Calculated properties

Formula & Symmetry & Case & measured & Theory & Remark & Result \\
\hline
Ta$_{2}$VTiSi$_{4}$ (tantalum vanadium titanium silicide) & Pmm2, No. 25 & - & - & LAK & - & DOS within ~0.2 eV of E$_{F}$ 0.379 states/eV per atom \\
rock-salt HfN & Fm-3m & - & - & SCAN & - & DOS within ~0.2 eV of E$_{F}$ 0.291 states/eV per atom; average band velocity magnitude at E$_{F}$ 11.32 10⁵ m/s \\
RuCoSi4 & P4/mmm & at 16 GPa & - & SCAN & - & DOS within ~0.2 eV of E$_{F}$ 0.334 states/eV per atom \\
La2RuAlO6 & P4/mmm & - & - & GGA-PBEsol & - & DOS within ~0.2 eV of E$_{F}$ 0.286 states/eV per atom \\
fluorite-type NiSi$_{2}$ & - & - & - & LDA (VWN) & - & DOS within ~0.2 eV of E$_{F}$ 0.292 states/eV per atom; average band velocity magnitude at E$_{F}$ 6.669 10⁵ m/s \\
TiTaNb$_{2}$N$_{4}$ (titanium tantalum niobium nitride) & P3m1, No. 156 & (0001) plane strained biaxially by +3% & - & r²SCAN & - & DOS within ~0.2 eV of E$_{F}$ 0.324 states/eV per atom; E$_{strained}$ − E$_{unstrained}$ 40.63 meV per atom; half-trace of the in-plane stress tensor (compression negative) 19.90 GPa \\
NbW intermetallic & Pm$\bar{3}$m, No. 221 & at 12 GPa & - & GGA-PBE & doubtful: the k-mesh, or the interpolation on it, may be too coarse & DOS within ~0.2 eV of E$_{F}$ 0.560 states/eV per atom; relative enthalpy ΔH vs. the Cmmm polymorph 12.23 meV per atom \\
SnVS$_{2}$Se$_{2}$ & - & atomically thin sheet & - & DFT-LDA & - & DOS within ~0.2 eV of E$_{F}$ 0.553 states/eV per atom; electron spin polarization in an energy window around E$_{F}$ 22.93 %; maximum atom-resolved spin moment 0.559 Bohr magnetons \\
Ni & Fm-3m & - & shear modulus 80 GPa, Young's modulus 206 GPa (293 K), C11 244 GPa (single crystal, 298 K) & GGA-PBE & - & DOS within ~0.2 eV of E$_{F}$ 1.713 states/eV per atom; average band velocity magnitude at E$_{F}$ 2.766 10⁵ m/s; electron spin polarization in an energy window around E$_{F}$ -79.83 %; shear modulus (VRH average) 96.11 GPa; VRH Young's modulus 248.3 GPa; elastic stiffness constant C$_{11}$ 278.6 GPa \\
VWN$_{2}$ (vanadium tungsten nitride) & R$\bar{3}$m, No. 166 & at 20 GPa & - & WC & doubtful & DOS within ~0.2 eV of E$_{F}$ 0.714 states/eV per atom; average band velocity magnitude at E$_{F}$ 3.877 10⁵ m/s \\
ZrTiN2 & R-3m & - & - & SCAN & - & DOS within ~0.2 eV of E$_{F}$ 0.376 states/eV per atom \\
NbTiSi$_{2}$ (niobium titanium silicide) & Cmmm, No. 65 & - & - & WC & - & DOS within ~0.2 eV of E$_{F}$ 0.519 states/eV per atom \\
Pt4Pd & R-3m & - & - & rev-vdW-DF2 & - & DOS within ~0.2 eV of E$_{F}$ 1.872 states/eV per atom \\
Sr$_{2}$CdAlBi$_{4}$ intermetallic & I$\bar{4}$m2, No. 119 & (001) plane strained biaxially by -1.5% & - & PBE+D4 & - & DOS within ~0.2 eV of E$_{F}$ 0.239 states/eV per atom \\
Ca$_{3}$Ga intermetallic & Fm$\bar{3}$m, No. 225 & - & - & r²SCAN & - & DOS within ~0.2 eV of E$_{F}$ 0.678 states/eV per atom; average band velocity magnitude at E$_{F}$ 3.934 10⁵ m/s \\
MoTaW$_{2}$N$_{4}$ (molybdenum tantalum tungsten nitride) & P2/m, No. 10 & at 2.5 GPa & - & GGA-PBE & - & DOS within ~0.2 eV of E$_{F}$ 0.517 states/eV per atom \\
TaNb$_{3}$N$_{4}$ (tantalum niobium nitride) & Pm, No. 6 & uniaxial strain ∥ [010]: -0.5% & - & GGA-PBE & - & DOS within ~0.2 eV of E$_{F}$ 0.297 states/eV per atom \\
AlB2-type YB2 & P6/mmm & -1% biaxial strain in the (0001) plane & - & GGA-PBEsol & - & DOS within ~0.2 eV of E$_{F}$ 0.341 states/eV per atom; average band velocity magnitude at E$_{F}$ 5.987 10⁵ m/s \\
BiSb (bismuth antimonide) & P6$_{3}$mc, No. 186 & - & - & AM05 & doubtful & DOS within ~0.2 eV of E$_{F}$ 0.239 states/eV per atom; average band velocity magnitude at E$_{F}$ 3.213 10⁵ m/s \\
Ni2AuIn2 & P3m1 & - & - & r²SCAN & - & DOS within ~0.2 eV of E$_{F}$ 0.493 states/eV per atom \\
PbGe$_{7}$ (lead germanide) & P3m1, No. 156 & uniaxial strain ∥ [1$\bar{1}$00]: +2.4% & - & GGA-PBE & - & DOS within ~0.2 eV of E$_{F}$ 0.145 states/eV per atom; uniaxial stress (+ tensile, − compressive) 1.937 GPa \\
CGeSi$_{4}$ & Imm2, No. 44 & uniaxial strain ∥ [100]: +3% & - & GGA-PBE & - & DOS within ~0.2 eV of E$_{F}$ 0.101 states/eV per atom \\
RhCoAl2 & P4/mmm & -0.75% uniaxial strain along [100] & - & SCAN & - & DOS within ~0.2 eV of E$_{F}$ 0.331 states/eV per atom; average band velocity magnitude at E$_{F}$ 3.745 10⁵ m/s \\
Sb$_{2}$O$_{3}$ & P4$_{2}$/mcm, No. 132 & - & - & rSCAN & doubtful & DOS within ~0.2 eV of E$_{F}$ 0.059 states/eV per atom \\
MoSi2-type AlAu$_{2}$ & - & at 12 GPa & - & WC & - & DOS within ~0.2 eV of E$_{F}$ 0.227 states/eV per atom; average band velocity magnitude at E$_{F}$ 11.65 10⁵ m/s \\
HfVN2 & P-6m2 & - & - & optB88-vdW & - & DOS within ~0.2 eV of E$_{F}$ 0.473 states/eV per atom; average band velocity magnitude at E$_{F}$ 3.104 10⁵ m/s; shear modulus (VRH average) 145.6 GPa; VRH Young's modulus 371.0 GPa; elastic stiffness constant C$_{11}$ 482.1 GPa; elastic stiffness constant C$_{12}$ 167.9 GPa \\
Na & Im-3m & - & - & r2SCAN+D4 & - & DOS within ~0.2 eV of E$_{F}$ 0.451 states/eV per atom; average band velocity magnitude at E$_{F}$ 11.06 10⁵ m/s \\
LaCu$_{2}$Si$_{2}$ (lanthanum copper silicide) & I4/mmm, No. 139 & - & - & GGA-PBEsol & - & DOS within ~0.2 eV of E$_{F}$ 0.277 states/eV per atom \\
Ag4In & P-6m2 & - & - & PBE+D3 & - & DOS within ~0.2 eV of E$_{F}$ 0.245 states/eV per atom \\
HfTaWC & P-6m2 & - & - & vdW-DF2 & - & DOS within ~0.2 eV of E$_{F}$ 0.880 states/eV per atom \\
VC & Fm-3m & on the lattice of NbC & - & optB86b-vdW & - & DOS within ~0.2 eV of E$_{F}$ 0.810 states/eV per atom; average band velocity magnitude at E$_{F}$ 3.510 10⁵ m/s; maximum atom-resolved spin moment 0.000 Bohr magnetons \\
Ru$_{5}$Pt$_{3}$ intermetallic & P$\bar{6}$m2, No. 187 & (0001) plane strained biaxially by +2.4% & - & PBEsol+SOC & - & DOS within ~0.2 eV of E$_{F}$ 1.159 states/eV per atom \\